DFT results

When a complex of B replacing Ga and Li replacing Ga in wurtzite GaN (space group P63mc) (charge -2) is calculated with DFT (r2SCAN), the Bader charge on a single N atom at 1.0 Å from the defect centre is -1.83 e, the q_Bader(N) averaged over 2 atoms 2.3 Å from the defect center is -1.71 e, the q_Bader(N) averaged over 2 atoms 2.6 Å from the defect center is -1.65 e, the q_Bader(Ga) averaged over 4 atoms 2.6 Å from the defect center is 1.60 e, the Bader charge on a single N atom at 3.1 Å from the defect centre is -1.71 e and the Bader charge on a single N atom at 3.4 Å from the defect centre is -1.65 e.